Simulation summary

Q: What does optB88-vdW//rev-vdW-DF2 give for Al(CH3)2Cl adsorbed on the CO-precovered Al-terminated RuAl(100) surface (11.2 CO/nm²) (slab area 1.07 × 10⁻¹⁴ cm² per cell) (remark: the same calculation in rev-vdW-DF2 missed its lab check on clean surfaces; it binds differently on the clean surface)?
A: The coverage-induced change in adsorption energy from the clean surface (positive if weaker) is 1.33 eV.